Simulation summary

EAM (force field) gives TiTa2Mo (Fm-3m) a bulk modulus B_0 of 173 GPa.